formula & space group & case & functional & remark & result \\
\hline
YAG (Y3Al5O12) & Ia-3d & Bi on Y's site & r²SCAN & - & number of unpaired electrons in the +2 charge state 0.0; number of unpaired electrons in the +1 charge state 1; number of unpaired electrons in the 0 charge state 0.0; μ_Bi in the PAW sphere at defect charge state q = +1 0.15 Bohr magnetons \\
luzonite-type Ga3AlAs4 & - & hafnium atom occupying a gallium lattice site, ordered alloy & r²SCAN & - & number of unpaired electrons in the +1 charge state 0.0; number of unpaired electrons in the 0 charge state 1; μ_Hf in the PAW sphere at defect charge state q = 0 0.46 Bohr magnetons \\
cubic La2O3 & - & nitrogen atom occupying an oxygen lattice site & r²SCAN & - & number of unpaired electrons in the +5 charge state 0.0; number of unpaired electrons in the +4 charge state 1; number of unpaired electrons in the +3 charge state 0.0; number of unpaired electrons in the +2 charge state 1; number of unpaired electrons in the 0 charge state 1; number of unpaired electrons in the -1 charge state 0.0 \\
B-Ta2O5 & - & interstitial nitrogen atom & r²SCAN & the spin is unsure; a lower state may be missing & number of unpaired electrons in the +5 charge state 0.0 \\
Al3 In1 P4 & P-43m & lead atom occupying an aluminum lattice site, ordered alloy & r²SCAN & - & number of unpaired electrons in the +1 charge state 0.0; number of unpaired electrons in the 0 charge state 1; number of unpaired electrons in the -1 charge state 0.0 \\
Cd1 Te1 & - & bismuth atom occupying a cadmium lattice site & r²SCAN+rVV10 & - & number of unpaired electrons in the +1 charge state 0.0; number of unpaired electrons in the 0 charge state 1 \\
S3 Se1 Zn4 & P-43m & interstitial phosphorus atom, ordered alloy & r²SCAN & the spin is unsure; a lower state may be missing & number of unpaired electrons in the +3 charge state 0.0; number of unpaired electrons in the +2 charge state 1; number of unpaired electrons in the 0 charge state 1; number of unpaired electrons in the -1 charge state 0.0; μ_P in the PAW sphere at defect charge state q = +2 0.24 Bohr magnetons; μ_P in the PAW sphere at defect charge state q = 0 0.35 Bohr magnetons \\
rhombohedral BaTiO3 & - & interstitial nickel atom & r²SCAN & a lower state may be missing & number of unpaired electrons in the +4 charge state 2; number of unpaired electrons in the +3 charge state 1; number of unpaired electrons in the +2 charge state 0.0; number of unpaired electrons in the +1 charge state 1; number of unpaired electrons in the 0 charge state 0.0; μ_Ni in the PAW sphere at defect charge state q = +4 0.67 Bohr magnetons \\
Zn2SnO4 & P4122 & Ba on Zn's site, on the 4c site with 4 O neighbours at a mean 1.99 Å & r²SCAN & - & number of unpaired electrons in the +1 charge state 1; number of unpaired electrons in the 0 charge state 0.0 \\
O6 Pb2 Ti1 Zr1 & R3m & bismuth atom occupying a titanium lattice site & r²SCAN & - & number of unpaired electrons in the 0 charge state 1; number of unpaired electrons in the -1 charge state 0.0 \\
Al7 N8 Sc1 & Cm & potassium atom occupying a scandium lattice site, ordered alloy & r²SCAN & - & number of unpaired electrons in the -1 charge state 1; number of unpaired electrons in the -2 charge state 0.0 \\
Al1 Ga1 Sb2 & P-4m2 & rhenium atom occupying a gallium lattice site, ordered alloy & r²SCAN+rVV10 & the spin is unsure & number of unpaired electrons in the +1 charge state 1; number of unpaired electrons in the 0 charge state 0.0; μ_Re in the PAW sphere at defect charge state q = +1 0.83 Bohr magnetons \\
cubic Sc2O3 & - & palladium atom occupying a scandium lattice site, Wyckoff 8a site, 6-fold coordinated by O, mean neighbour distance 2.12 Å & r²SCAN & the spin is unsure & number of unpaired electrons in the +1 charge state 0.0; number of unpaired electrons in the 0 charge state 1; number of unpaired electrons in the -1 charge state 2; number of unpaired electrons in the -2 charge state 1; number of unpaired electrons in the -3 charge state 0.0; μ_Pd in the PAW sphere at defect charge state q = 0 0.62 Bohr magnetons \\
MgAl2O4 spinel & Fd-3m & Ru on Al's site & r²SCAN & the spin is unsure & number of unpaired electrons in the +2 charge state 3; number of unpaired electrons in the +1 charge state 2; number of unpaired electrons in the 0 charge state 1; number of unpaired electrons in the -1 charge state 0.0; μ_Ru in the PAW sphere at defect charge state q = +2 2.18 Bohr magnetons; μ_Ru in the PAW sphere at defect charge state q = +1 1.63 Bohr magnetons \\
MgZn3Se4 & P-43m & interstitial Ru, an ordered alloy & r²SCAN & the spin is unsure; a lower state may be missing & number of unpaired electrons in the +2 charge state 0.0; number of unpaired electrons in the +1 charge state 1; number of unpaired electrons in the 0 charge state 2; μ_Ru in the PAW sphere at defect charge state q = +1 0.87 Bohr magnetons; μ_Ru in the PAW sphere at defect charge state q = 0 1.71 Bohr magnetons \\
wurtzite BeO & P63mc & interstitial Fe & r²SCAN & a lower state may be missing; the guest may have taken a host atom's site & number of unpaired electrons in the +3 charge state 5; number of unpaired electrons in the +2 charge state 4; μ_Fe in the PAW sphere at defect charge state q = +3 4.01 Bohr magnetons; μ_Fe in the PAW sphere at defect charge state q = +2 3.52 Bohr magnetons \\
cristobalite-like GeSe2 & I-42d & beryllium atom occupying a germanium lattice site & r²SCAN+rVV10 & - & number of unpaired electrons in the 0 charge state 0.0; number of unpaired electrons in the -1 charge state 1; number of unpaired electrons in the -2 charge state 0.0 \\
Mg1 Se8 Zn7 & F-43m & carbon atom occupying a zinc lattice site, ordered alloy, 24g site, 4 Se neighbours at a mean 2.46 Å & r²SCAN & - & number of unpaired electrons in the +2 charge state 0.0; number of unpaired electrons in the +1 charge state 1; number of unpaired electrons in the 0 charge state 0.0; number of unpaired electrons in the -1 charge state 1; μ_C in the PAW sphere at defect charge state q = +1 0.41 Bohr magnetons; μ_C in the PAW sphere at defect charge state q = -1 0.45 Bohr magnetons \\
B4 C1 & Cm & chlorine atom occupying a carbon lattice site, Wyckoff 2a site, 4-fold coordinated by B, mean neighbour distance 1.56 Å & r²SCAN & a lower state may be missing & number of unpaired electrons in the +1 charge state 0.0 \\
hafnon (HfSiO4) & - & platinum atom occupying a hafnium lattice site & r²SCAN & the spin is unsure & number of unpaired electrons in the +1 charge state 1; number of unpaired electrons in the 0 charge state 0.0; number of unpaired electrons in the -1 charge state 1; number of unpaired electrons in the -2 charge state 0.0; number of unpaired electrons in the -4 charge state 0.0; μ_Pt in the PAW sphere at defect charge state q = -1 0.66 Bohr magnetons \\
tetragonal PbTiO3 & - & vanadium atom occupying a lead lattice site & r²SCAN & - & number of unpaired electrons in the +3 charge state 0.0; number of unpaired electrons in the +1 charge state 2; number of unpaired electrons in the 0 charge state 3; μ_V in the PAW sphere at defect charge state q = +1 1.82 Bohr magnetons; μ_V in the PAW sphere at defect charge state q = 0 2.41 Bohr magnetons \\
sphalerite (ZnS) & - & silver atom occupying a zinc lattice site & r²SCAN & - & number of unpaired electrons in the 0 charge state 1; number of unpaired electrons in the -1 charge state 0.0 \\
Hf1 O2 & P4_2/nmc & silver atom occupying a hafnium lattice site & r²SCAN & the spin is unsure & number of unpaired electrons in the +1 charge state 0.0; number of unpaired electrons in the -1 charge state 0.0; number of unpaired electrons in the -2 charge state 1; number of unpaired electrons in the -3 charge state 0.0; number of unpaired electrons in the -4 charge state 1; μ_Ag in the PAW sphere at defect charge state q = -2 0.47 Bohr magnetons \\
C1 N4 Si2 & Aea2 & gold atom occupying a silicon lattice site & r²SCAN & the spin is unsure & number of unpaired electrons in the +2 charge state 1; number of unpaired electrons in the +1 charge state 0.0; number of unpaired electrons in the 0 charge state 1; number of unpaired electrons in the -2 charge state 1; number of unpaired electrons in the -3 charge state 0.0 \\